rev-vdW-DF2 predicts that the band of the Si-O stretch of OH bonded to Si (mixed with the torsion of OH bonded to Si; 2 modes per cell) at the reacting site after the step O-H* + Hf(NEtMe)4 → O-Hf(NEtMe)3* + HNEtMe on α-cristobalite SiO₂(101) slab bearing 4.9 single silanols (≡Si-OH) per square nanometer of surface (cell covering 1.6 square nanometres) (remark: such values missed their lab check in r2SCAN+rVV10; the product may have lower forms) has a harmonic band position averaged over modes with intensities as weights of 953 cm-1.

DFT-r2SCAN gives a native C interstitial paired with a native C interstitial in C [Fd3̄m, no. 227] (charge -1, C1 symmetry, further mode above the host's phonon bands: the 3rd highest of 3, largest on a C with 4 C as neighbours) a harmonic frequency of 1438 cm-1.

rev-vdW-DF2 gives the band of the symmetric C-H stretch of CH3 bonded to Si (3 modes per cell) at the reacting site after the step SiMe3(NMe2) → SiMe3* + NMe2* on W(110) with O occupying threefold hollows at half-monolayer coverage, (2×1) (cell covering 1.1 square nanometres) (remark: such values missed their lab check in r2SCAN+rVV10; the product may have lower forms) a harmonic band position averaged over modes with intensities as weights of 2934 cm-1.

r²SCAN+rVV10 predicts that the band of the O-H stretch of OH bonded to two Al (the lower in wavenumber of 2 such; 2 modes per cell) at the reacting site before the step O-H* + HfBr4 → O-HfBr3* + HBr on hydroxylated α-Al₂O₃(0001) surface with 15.3 bridging OH groups per nm² (cell covering 1.4 square nanometres) (remark: such values missed their lab check in r2SCAN+rVV10) has a harmonic band position averaged over modes with intensities as weights of 3806 cm-1, a Morse estimate of the anharmonic vibrational wave number of 3619 cm-1 and a harmonic band position after H → D exchange of 2769 cm-1.

rev-vdW-DF2 predicts that the band of the antisymmetric C-H stretch of CH3 bonded to C (2 modes per cell) at the reacting site after the step O-H* + Ru(EtCp)(dmpd) → O-Ru(EtCp)* + Hdmpd (dmpd = 2,4-dimethylpentadienyl) on hydroxylated m-HfO₂(1̄11) surface (OH coverage: 2.3 nm⁻² terminal, 2.3 nm⁻² bridging) (cell covering 1.3 square nanometres) (remark: such values missed their lab check in r2SCAN+rVV10; the product may have lower forms) has a harmonic band position averaged over modes with intensities as weights of 3002 cm-1.

DFT-PBEsol gives the band of the Mo-O stretch of O bonded to C and three Mo (mixed with the skeletal bend at Mo bonded to 10 Mo and O; the lower in wavenumber of 2 such; one mode per cell) at the reacting site before the step OMe* → O* + CH3* (earlier: OMe is adsorbed alone) on bare Mo(110) (1.1 nm² cell) (remark: such values missed their lab check in r2SCAN+rVV10) a harmonic vibrational frequency of 319 cm-1.

DFT-PBEsol predicts that the band of the scissor of PH2 bonded to Ge (one mode per cell) at the reacting site after the step PH3(g) → PH2* + H* (at the two atoms of one dimer (bare Ge and bare Ge)) on adsorbate-free Ge(001)-(2x1) (cell covering 2.6 square nanometres) (remark: the product may have lower forms) has a harmonic vibrational frequency of 1028 cm-1.

PBEsol at r²SCAN's lattice predicts that Fe on Ga's site next to interstitial N in wurtzite GaN [P63mc] (charge 0, Cs symmetry, local vibrational mode: the highest of 4, mainly a stretch of N-N) has a harmonic frequency of 1280 cm-1.

DFT-PBEsol predicts that the band of the symmetric C-H stretch of CH3 bonded to C (one mode per cell) at the reacting site before the step Et* → CH2=CH2* + H* (earlier: Et is adsorbed alone) on bare ruthenium (0001) substrate (cell covering 1.0 square nanometres) (remark: such values missed their lab check in r2SCAN+rVV10) has a harmonic vibrational frequency of 2927 cm-1.

rev-vdW-DF2 predicts that the band of the rock of SH2 bonded to Zn (the lower in wavenumber of 2 such; 2 modes per cell) at the reacting site after the step S-H* + MoO2Cl2 → S-MoO2Cl* + HCl on H₂S-covered zinc-blende ZnS(110) (one molecule per topmost Zn, degree of dissociation into SH and H equal to 1/3) (cell covering 1.2 square nanometres) (remark: the product may have lower forms) has a harmonic band position averaged over modes with intensities as weights of 582 cm-1.

PBEsol at r²SCAN's lattice predicts that substitutional Si on the Ge site paired with substitutional Y on the Ge site in α-quartz GeO₂ (charge -1, C1 symmetry, local vibrational mode: the 3rd highest of 7, in a phonon gap) (remark: its lab check passed, but had no case like this; the structure may be metastable in r2SCAN) has a harmonic frequency of 639 cm-1.

DFT-PBEsol predicts that the band of the symmetric Sn-H stretch of SnH2 bonded to Ge (one mode per cell) at the reacting site after the step SnH4(g) → SnH3* + H* (at neighbouring atoms of two dimers in one row (bare Si and bare Ge)) on clean Si(001)-2×1 (2.4 nm² cell) (remark: the product may have lower forms) has a harmonic vibrational frequency of 1816 cm-1.

r²SCAN+rVV10 gives the band of the skeletal bend at N bonded to two C and two Zr (mixed with the rock of CH3 bonded to N; the higher in wavenumber of 2 such; one mode per cell) at the reacting site after the step SiMe3(NMe2) → SiMe3* + NMe2* on pristine m-ZrO₂(1̄11) surface (cell covering 1.3 square nanometres) (remark: such values missed their lab check in r2SCAN+rVV10; the product may have lower forms) a harmonic vibrational frequency of 539 cm-1 and a harmonic band position after H → D exchange of 458 cm-1.

DFT-r2SCAN predicts that substitutional Zr on the Al site paired with a native N interstitial in wurtzite AlN [P6₃mc, no. 186] (charge 0, Cs symmetry, local vibrational mode: the only one) has a harmonic frequency of 1124 cm-1, a harmonic wavenumber after ¹⁴N → ¹⁵N isotopic substitution at the defect N atom of 1108 cm-1 and a harmonic LVM frequency (¹⁵N instead of ¹⁴N on one atom 1.48 Å away from the defect nitrogen) of 1107 cm-1.

rev-vdW-DF2 gives the band of the Si-N stretch of NH bonded to Hf and Si (one mode per cell) at the reacting site after the step N-H* + Hf(NMe2)4 → N-Hf(NMe2)3* + HNMe2 on β-Si3N4(10-10) with 4.5 NH2 and 4.5 NH per nm² (1.3 nm² cell) (remark: such values missed their lab check in r2SCAN+rVV10; the product may have lower forms) a harmonic vibrational frequency of 876 cm-1.

DFT-PBEsol predicts that the band of the scissor of CH2 bonded to C and Zn (one mode per cell) at the reacting site before the step ZnEt* → Zn* + Et* (earlier: ZnEt2 dissociates at its bond to Et) on bare iridium (111) substrate (cell covering 1.0 square nanometres) (remark: such values missed their lab check in r2SCAN+rVV10) has a harmonic vibrational frequency of 1377 cm-1.

DFT-r2SCAN gives Be on Ga's site next to interstitial H in CuAu-I ordered InGaAs2 [P-4m2] (In and Ga in alternate (001) planes (the real alloy is mostly random), charge 0, Cs symmetry, local vibrational mode: the 3rd highest of 6) (remark: the cell may be too small; less sure, as it changed much with one k-point) a harmonic frequency of 506 cm-1 and a harmonic wavenumber with deuterium substituted for the hydrogen atom of the defect of 503 cm-1.

HSE06 at r²SCAN's lattice gives substitutional N on the O site paired with substitutional Ti on the In site in bixbyite In₂O₃ [Ia3̄, no. 206] (charge 0, C1 symmetry, local vibrational mode: the 3rd highest of 3, mostly of atoms other than the defect's N, in a phonon gap) (remark: its lab check passed, but had no case like this; the structure may be metastable in r2SCAN; may lie within the host's longitudinal optical band) a harmonic frequency of 264 cm-1.

r²SCAN+rVV10 gives the band of the Hf-O stretch of OH bonded to Ga and Hf (one mode per cell) at the reacting site after the step O-H* + HfCl4 → O-HfCl3* + HCl on OH-terminated amorphous InGaZnO₄ (6.9 OH nm⁻²) (cell covering 1.2 square nanometres) (remark: such values missed their lab check in r2SCAN+rVV10; one small patch, and a learned potential made the glass; the product may have lower forms) a harmonic vibrational frequency of 466 cm-1 and a harmonic band position after H → D exchange of 440 cm-1.

DFT-r2SCAN predicts that substitutional Ca on the Ga site paired with substitutional Si on the Ga site in monoclinic Ga₂O₃ (charge 0, at a 6-fold site of Ga and a 4-fold site of Ga, C1 symmetry, local vibrational mode: the 4th highest of 4, mostly of atoms other than the defect's Si) (remark: its lab check passed, but had no case like this; may lie within the host's longitudinal optical band) has a harmonic frequency of 837 cm-1 and an ω_harm (defect ²⁸Si → ³⁰Si) of 835 cm-1.

HSE06 at r²SCAN's lattice gives interstitial H paired with interstitial H in zinc blende AlAs [F4̄3m, no. 216] (charge 0, nearly D2d symmetry, local vibrational mode: the highest of 3, mainly a stretch of H-H) a harmonic mode frequency ω (64-site supercell, Brillouin zone sampled at one point) of 3983 cm-1.

RPBE at r²SCAN's lattice gives substitutional B on the Ga site paired with substitutional Zn on the Ga site in zinc blende GaAs (charge -1, Cs symmetry, local vibrational mode: the 3rd highest of 3) a harmonic mode frequency ω (64-site supercell, Brillouin zone sampled at one point) of 491 cm-1.

DFT-PBEsol gives substitutional C on the B site paired with a B-site vacancy in h-BN (at the measured lattice, charge -1, Cs symmetry, local vibrational mode: the only one, mainly a stretch of N-C) a harmonic frequency of 1645 cm-1.

rev-vdW-DF2 gives the band of the bend of SiH bonded to two Ge and Si (the lower in wavenumber of 2 such; one mode per cell) at the reacting site after the step BH3(g) → BH2* + H* (at the two atoms of one dimer (bare Si and bare Si)) on clean Si₀.₅Ge₀.₅(001)-(2×1) surface (cell covering 2.5 square nanometres) (remark: the product may have lower forms) a harmonic vibrational frequency of 526 cm-1.